Simulation summary

Rh₅Sn in Cmmm, no. 65, neutral vacancy on the Rh sublattice (site 1 of 3), 36-atom cell by LDA => mean density of states in a window of roughly ±0.4 eV centred on EF 1.276 states/eV per atom
AlAu₃Sr₂Zn₄ in P4̄m2, no. 115, neutral vacancy on the Sr sublattice, 30-atom cell, from the pure elements by PBEsol (remark: doubtful: it relaxed to a cell whose proportions differ from the given one's by over 8%) => formation energy 3.1 eV
Al₂CoRu in Pmm2, no. 25, neutral vacancy on the Al sublattice (next to 6 Al, 2 Co and 6 Ru), 24-atom cell, from the pure elements by MS-PBEl (remark: doubtful: it includes the strain energy of another functional's geometry) => formation energy 4.7 eV
O₃PdRa₂ in Immm, no. 71, neutral vacancy on the O sublattice (next to 1 Pd), 30-atom cell, from the pure elements by HSE06 (remark: doubtful: it includes the strain energy of another functional's geometry) => formation energy 3.4 eV
PtSiZr (101̄0) surface in P6₃mc, no. 186, 3.6 Å film by HSE12s => mean density of states in a window of roughly ±0.2 eV centred on EF 1.001 states/eV per atom
O₄SiSn in Cmmm, no. 65, neutral F interstitial, 24-atom cell, from the pure elements by r²SCAN+D3(BJ) => formation energy 1.1 eV
Ti2WAl in P4/mmm, neutral Al-on-W antisite, 32-atom cell by PBEsol => mean density of states in a window of roughly ±0.4 eV centred on EF 0.647 states/eV per atom
Cu₅Rh₄ in I4/mmm, no. 139, Cu-site Ni (next to 4 Cu and 8 Rh), 1 in 15 by HISS => mean density of states in a window of roughly ±0.4 eV centred on EF 0.586 states/eV per atom
aluminium tetraoxycarbide in Cmc2₁, no. 36 by r²SCAN+SOC => calculated largest spacing between adjacent energy levels near the Fermi level 4.351 eV, calculated E_LUMO − E_HOMO 4.351 eV
As₃GaIn₇P₅ in P3m1, no. 156, neutral vacancy on the In sublattice (site 1 of 7), 48-atom cell by PBEsol => calculated E_LUMO − E_HOMO 0.000 eV
Heusler TiCo2Al in Fm-3m, Nb substituting for Ti, 1 in 8 by PBEsol => mean density of states in a window of roughly ±0.4 eV centred on EF 0.583 states/eV per atom, degree of spin polarisation around EF 38.60 %, M_tot per cell 8.809 μB, largest local magnetic moment (spin contribution) 0.645 μB
CaCuMg in P31m, no. 157, neutral vacancy on the Cu sublattice (next to 6 Ca and 3 Mg), 27-atom cell, from the pure elements by r2SCAN => formation energy 0.3 eV
N₈PbY₇ in Fmmm, no. 69, close pair by HSE06 (remark: doubtful) => calculated largest spacing between adjacent energy levels near the Fermi level 0.441 eV
Co₂GePt₂Si in P4mm, no. 99, Si-site Al, 1 in 4 by r2SCAN => mean density of states in a window of roughly ±0.4 eV centred on EF 0.509 states/eV per atom, degree of spin polarisation around EF -58.03 %, M_tot per cell 7.765 μB, largest local magnetic moment (spin contribution) 1.472 μB
CoRh (001) surface in P2/m, no. 10, 6.3 Å film by PBEsol => mean density of states in a window of roughly ±0.2 eV centred on EF 1.510 states/eV per atom, degree of spin polarisation around EF -19.19 %, largest local magnetic moment (spin contribution) 1.878 μB
CuFePd₃ (100) surface in Cmcm, no. 63, 7.8 Å film by HSE06 (remark: doubtful: the cells may be in different spin or electronic states, so their differences needn't come from the stated change) => total magnetic moment per atom 0.8 μ_B/atom